Computed values

| crystal | space group | method | D(E) averaged from about 0.4 eV below to about 0.4 eV above E$_{F}$ [states/eV per atom] |
|---|---|---|---|
| Pt$_{2}$HgSe$_{3}$ | P$\bar{3}$m1, no. 164 | optB86b-vdW | 0.198 |